Computed values

| Compound | Space group | System | Functional | Remark | Result |
|---|---|---|---|---|---|
| TiNb₂HfSi₈ | No. 8 | - | DFT-r2SCAN | - | average DOS within approximately ±0.4 eV of the Fermi level 0.373 states/eV per atom |
| rock-salt ZrN | Fm-3m | - | r2SCAN+rVV10 | - | average DOS within approximately ±0.4 eV of the Fermi level 0.311 states/eV per atom |
| Nb₂MoHf₃N₆ | No. 164 | - | WC | - | average DOS within approximately ±0.4 eV of the Fermi level 0.385 states/eV per atom |
| Fe₃Ru₃Gd₂Si₄ | No. 10 | - | DFT-PBEsol | doubtful | average DOS within approximately ±0.4 eV of the Fermi level 0.802 states/eV per atom; spin polarisation near the Fermi level 36.55 %; maximum local spin moment 6.857 μB |
| PtIr | No. 166 | lattice parameters set to IrCo values | DFT-PBE | - | average DOS within approximately ±0.4 eV of the Fermi level 0.924 states/eV per atom |
| spinel Cr₂FeS₄ | - | P = 2.5 GPa | DFT-PBEsol | doubtful: the average over energy may be far from the value at the Fermi level itself, and can even change the other way | average DOS within approximately ±0.4 eV of the Fermi level 0.506 states/eV per atom; spin polarisation near the Fermi level 83.11 % |
| NiSnSe | P213 | on the lattice of PtSnSe | vdW-DF-cx | - | average DOS within approximately ±0.4 eV of the Fermi level 0.503 states/eV per atom |
| spinel Co₃S₄ | - | -0.8% axial strain in the [001] direction | RPBE | - | average DOS within approximately ±0.4 eV of the Fermi level 0.728 states/eV per atom; E_strained − E_unstrained 0.344 meV atom⁻¹; tension-positive uniaxial stress -0.925 GPa |
| Ni₈FePt₇ | No. 69 | - | revPBE | - | average DOS within approximately ±0.4 eV of the Fermi level 1.295 states/eV per atom; spin polarisation near the Fermi level -43.07 %; maximum local spin moment 3.076 μB |
| Sn₇Si₅ | No. 156 | P = 1 GPa | DFT-PBE | - | average DOS within approximately ±0.4 eV of the Fermi level 0.190 states/eV per atom |
| Co₉S₈ | No. 225 | under biaxial strain of +2.25% in the (001) plane | DFT-PBEsol | - | average DOS within approximately ±0.4 eV of the Fermi level 0.492 states/eV per atom |
| Si7C | C2/m | +0.75% biaxial strain in the (001) plane | WC | - | average DOS within approximately ±0.4 eV of the Fermi level 0.087 states/eV per atom |
| NbV₂TiO₈ | No. 71 | - | DFT-PBEsol | - | average DOS within approximately ±0.4 eV of the Fermi level 0.468 states/eV per atom; spin polarisation near the Fermi level 85.93 %; maximum local spin moment 1.291 μB |
| InB₂N₃ | No. 155 | - | rVV10 | - | average DOS within approximately ±0.4 eV of the Fermi level 0.293 states/eV per atom |
| Ni₃PtSi₄ | No. 26 | +3% (001) biaxial strain, out-of-plane dimension fixed | DFT-PBE | - | average DOS within approximately ±0.4 eV of the Fermi level 0.340 states/eV per atom; average in-plane normal stress (+ tensile, − compressive) 9.002 GPa |
| IrPt5GeSi5 | Pm | - | DFT-PBEsol | - | average DOS within approximately ±0.4 eV of the Fermi level 0.155 states/eV per atom |
| NiCd₂H₄ | No. 65 | lattice parameters set to Mg₂NiH₄ values | DFT-PBE | - | average DOS within approximately ±0.4 eV of the Fermi level 0.114 states/eV per atom |
| Sn₂Hg₄S₅Te | No. 156 | P = 2 GPa | DFT-r2SCAN | - | average DOS within approximately ±0.4 eV of the Fermi level 0.230 states/eV per atom |
| Ni₅Ir₃Ge₂Si₆ | No. 6 | under biaxial strain of +2% in the (001) plane | DFT-PBEsol | - | average DOS within approximately ±0.4 eV of the Fermi level 0.317 states/eV per atom |
| Pt₃TaS₂Se₆ | No. 6 | - | DFT (LDA) | doubtful | average DOS within approximately ±0.4 eV of the Fermi level 0.267 states/eV per atom |
| ReMo₃S₈ | No. 25 | under biaxial strain of -1.6% in the (010) plane | r2SCAN+D3(BJ) | - | average DOS within approximately ±0.4 eV of the Fermi level 0.228 states/eV per atom; E_strained − E_unstrained 6.868 meV atom⁻¹; average in-plane normal stress (+ tensile, − compressive) -3.924 GPa |
| Cu2PI | P-6m2 | at 6 GPa | rev-vdW-DF2 | - | average DOS within approximately ±0.4 eV of the Fermi level 0.352 states/eV per atom |
| GaIn₅N₅Sb | No. 156 | - | DFT-PBE | - | average DOS within approximately ±0.4 eV of the Fermi level 0.153 states/eV per atom |
| Ni₃RuSi₈ | No. 123 | - | DFT (LDA) | doubtful | average DOS within approximately ±0.4 eV of the Fermi level 0.251 states/eV per atom |